{"compound": "Cu4Pt3O8 (copper platinum oxide)", "space_group": "R-3m", "system": "temperature: 600, bands: hse06, carriers: holes, doping: 19", "method": "perturbation theory (r2SCAN+U)", "ε_inf specified in the AMSET settings": 9.6}
{"compound": "K2In2As3 (potassium indium arsenide)", "space_group": "C2/m", "method": "r2SCAN", "magnetic moment per atom [Bohr magnetons per atom]": 0.00}
{"compound": "(NO)(B2F7)", "space_group": "P21", "method": "r2SCAN+rVV10", "theoretical density [g/cc]": 2.27, "energy above the convex hull of competing phases [meV per atom]": 9, "cohesive energy per atom [eV atom⁻¹]": 4.81}
{"compound": "Tm5S7 (thulium sulfide)", "space_group": "C2/m", "system": "(2 0 -3) surface", "method": "r2SCAN+rVV10", "electron work function [eV]": 3.90}
{"compound": "Rb3Ba2W2O8(AsO4)", "space_group": "P21", "method": "r2SCAN0", "E_f [eV atom⁻¹]": -2.42}
{"compound": "MgNiO2 (magnesium nickel oxide)", "space_group": "P4/mmm", "system": "temperature: 300, grain: 20", "method": "Boltzmann equation in r2SCAN+U", "remark": "without scattering by spins", "average lattice thermal conductivity at room temperature from the Boltzmann transport equation with r2SCAN+U [W/m·K]": 45.35, "lowest directional κL at room temperature (r2SCAN+U, phonon BTE) [W/m·K]": 42.57, "lattice thermal conductivity anisotropy κ_max/κ_min at room temperature (r2SCAN+U, BTE)": 1.10, "orientationally averaged lattice contribution to the thermal conductivity for a crystallite size of 20 nm at room temperature (DFT+U, r2SCAN functional) [W/m·K]": 11.4}
{"compound": "Mg3MoO6 (magnesium molybdenum oxide)", "space_group": "R3", "method": "HSE06", "theoretical energy band gap [eV]": 3.99}
{"compound": "GeSbTe3", "space_group": "R3m", "method": "r2SCAN, from the Fermi surface", "average Drude plasma frequency [eV]": 4.56}
{"compound": "CaSnTe2 (calcium tin telluride)", "space_group": "P4/nmm", "system": "temperature: 300, bands: hse06, carriers: holes, doping: 19", "method": "perturbation theory (r2SCAN)", "ε_inf specified in the AMSET settings": 20.6}
{"compound": "YbBe2P2 (ytterbium beryllium phosphide)", "space_group": "P-3m1", "system": "temperature: 300, grain: 50", "method": "r2SCAN+rVV10", "relative weight of four-phonon processes in the scattering of heat-conducting phonons at room temperature (r2SCAN Boltzmann transport) [%]": 5.5, "phonon MFP at 50% of cumulative κL at room temperature from the Boltzmann transport equation with r2SCAN [nm]": 109.0, "r²SCAN+vdW ratio κph(50 nm grains)/κph(bulk) at room temperature [%]": 41}
{"compound": "Th5SnO12 (thorium tin oxide)", "space_group": "Pca21", "system": "(0 1 0) surface", "method": "r2SCAN", "surface energy σ [J/m^2]": 1.83}
{"compound": "BiSbTe3", "space_group": "R3m", "method": "HSE06", "theoretical Eg (direct) [eV]": 0.64}
{"compound": "NbAs (niobium arsenide)", "space_group": "I41md", "method": "r2SCAN", "light transmittance τv of a layer of thickness 10 nm under daylight illumination [%]": 23, "quasi-static Q_LSPR (−ε1/ε2) at 633 nm": 0.00, "optical reflectivity at a wavelength of 633 nm [%]": 51, "polarised reflectance contrast ΔR at 633 nm [points]": 2, "mean imaginary relative permittivity ε″ due to interband transitions in the 800–2500 nm range": 26.9, "spectrally averaged (700–1350 nm) volume-normalised absorption of a small nanosphere in water [μm² per μm³]": 3.9}
{"compound": "Ba3NTe", "space_group": "P63/mmc", "method": "r2SCAN+rVV10, from the optical spectrum", "ωp,intra [eV]": 2.63}
{"compound": "ordered SnAs1.5P0.5", "space_group": "Cm", "system": "temperature: 900, bands: hse06, carriers: holes, doping: 19", "method": "AMSET without the carriers' screening of phonons (r2SCAN's bands fitted to HSE06's, with spin-orbit coupling)", "Seebeck coefficient calculated with AMSET at 900 K and a hole concentration of 10¹⁹ cm⁻³ [μV/K]": 464, "p-type PF_max (AMSET, 900 K) [μW/(cm K²)]": 65.8, "peak thermoelectric power factor (PF) for holes along the most favorable axis calculated with AMSET at 900 K [μW/(cm K²)]": 81.0, "p-type power factor anisotropy at 900 K (AMSET, best-axis peak over worst-axis value at the same doping)": 1.4, "peak p-type ZT at 900 K with an assumed lattice thermal conductivity": 2.03}
{"compound": "CuGaAl4Se8", "space_group": "P-42m", "method": "r2SCAN", "r2SCAN phonon thermal conductivity in the a direction at room temperature from Boltzmann transport theory [W/m·K]": 7.03, "BTE-calculated b-direction phonon thermal conductivity κph at room temperature in r2SCAN [W/m·K]": 7.03, "c-axis phonon thermal conductivity κph at room temperature (Boltzmann transport equation, r²SCAN meta-GGA) [W/m·K]": 4.12, "phonon MFP at 50% of cumulative κL at room temperature from the Boltzmann transport equation with r2SCAN [nm]": 105.7, "κL (avg., isotopically pure, 300 K, r2SCAN-BTE) [W/m·K]": 6.20, "relative weight of four-phonon processes in the scattering of heat-conducting phonons at room temperature (r2SCAN Boltzmann transport) [%]": 9.9}
{"compound": "Ta2Nb2C3S2", "space_group": "R3m", "method": "r2SCAN+D4, with independent particles", "film extinction coefficient at 248 nm": 2.12, "film n at 248 nm": 2.66}
{"compound": "ZnSiAs2", "space_group": "I212121", "system": "carriers: holes", "method": "HSE06 with spin-orbit coupling where it matters, averaged at 300 K, over all directions", "average hole effective mass (HSE06) [m0]": 0.41}
{"compound": "CsPaO3 (cesium protactinium oxide)", "space_group": "Pm-3m", "method": "r2SCAN, harmonic", "min ω_opt(Γ) (r2SCAN, < 0 if imaginary) [cm^-1]": 111, "highest Γ-point phonon frequency without LO-TO splitting (r2SCAN) [cm^-1]": 326, "min. cell-doubling phonon freq. (r2SCAN, imaginary as negative) [cm^-1]": 78, "frequency of the most unstable phonon mode from r2SCAN (negative, or 0 if all modes are stable) [cm^-1]": 0, "phonon cutoff frequency from r2SCAN [cm^-1]": 753, "mean phonon wavenumber at the r²SCAN level [cm^-1]": 232}
{"compound": "calcite-type GaBO3", "space_group": "R-3c", "method": "HSE06", "theoretical energy band gap [eV]": 6.21}
{"compound": "SrAlGeN3", "space_group": "Cc", "method": "r2SCAN+rVV10", "theoretical energy band gap [eV]": 3.45}
{"compound": "BC2N", "space_group": "R3m", "system": "temperature: 300, grain: 20", "method": "Boltzmann equation in the hybrid HSE06", "HSE06-BTE ⟨κl⟩ at room temperature [W/m·K]": 1168.60, "κL along the lowest-κ direction at room temperature (HSE06, BTE) [W/m·K]": 1037.01, "κL anisotropy (max/min) at room temperature from the HSE06 phonon BTE": 1.19, "average phonon linewidth-to-frequency ratio at room temperature from the Boltzmann transport equation with HSE06 [%]": 0.03, "off-diagonal share of the lattice thermal conductivity at room temperature in an HSE06 BTE calculation [%]": 0.02, "average lattice thermal conductivity at room temperature for a grain size of 20 nm (HSE06) [W/m·K]": 63.4}
{"compound": "β-HfB2O5", "system": "temperature: 300", "method": "r2SCAN", "max. principal κL (300 K, BTE, r2SCAN) [W/m·K]": 15.84, "κL (avg., isotopically pure, 300 K, r2SCAN-BTE) [W/m·K]": 13.29, "relative weight of four-phonon processes in the scattering of heat-conducting phonons at room temperature (r2SCAN Boltzmann transport) [%]": 2.1, "phonon MFP at 50% of cumulative κL at room temperature from the Boltzmann transport equation with r2SCAN [nm]": 132.6, "r2SCAN phonon thermal conductivity in the a direction at room temperature from Boltzmann transport theory [W/m·K]": 14.06, "BTE-calculated b-direction phonon thermal conductivity κph at room temperature in r2SCAN [W/m·K]": 11.83}
{"compound": "Tl2Ta3NbO11 (thallium tantalum niobium oxide)", "space_group": "C2/c", "system": "(1 1 -1) surface", "method": "r2SCAN", "VBM depth below vacuum [eV]": 7.10}
{"compound": "Pd2S (palladium sulfide)", "space_group": "P4/mmm", "method": "r2SCAN", "magnetic moment per atom [Bohr magnetons per atom]": 0.00}
{"compound": "beta-SrSi2", "system": "spin-orbit: if heavy", "method": "linear response in r2SCAN", "electron-phonon coupling strength": 0.39}
{"compound": "Nd2Sn2O7", "space_group": "Fd-3m", "method": "r2SCAN", "pressure derivative of the average refractive index (dn/dP) [10⁻³ per GPa]": -1.77, "highest photoelastic stress coefficient [per TPa]": 4.23, "largest longitudinal-mode acousto-optic figure of merit [10⁻¹⁵ s³/kg]": 1.42, "max. Brillouin FOM (n⁷p²/ρv) [10⁻⁹ m² s/kg]": 20.1}
{"compound": "Sc11TiO16", "space_group": "I4/mmm", "method": "r2SCAN", "remark": "the magnetic order is undecided", "largest atom-resolved magnetic moment [μB]": 0.48, "volume magnetization μ0M [T]": 0.01, "magnitude of the spin polarisation of the Fermi-level density of states [%]": 43}
{"compound": "Se2S", "space_group": "P2/c", "method": "r2SCAN", "largest principal effective mass of holes [m0]": 2.27, "energy separation to the next band at the valence band maximum [eV]": 0.60, "smallest separation ΔE_min to the next band for near-edge hole states [eV]": 0.19, "magnitude of the exchange splitting of the valence band edge [eV]": 0.00}
{"compound": "SOF2", "space_group": "Pmn21", "system": "(1 0 0) surface", "method": "r2SCAN+rVV10", "VBM depth below vacuum [eV]": 8.40}
{"compound": "rocksalt DyBi", "method": "phonons alone in r2SCAN, at 300 K", "electronic mean free path ℓ at room temperature calculated with r²SCAN [nm]": 31.1}
{"compound": "Ca4ScN3 (calcium scandium nitride)", "space_group": "R-3m", "method": "r2SCAN", "average volume per atom [Å³ per atom]": 19.9}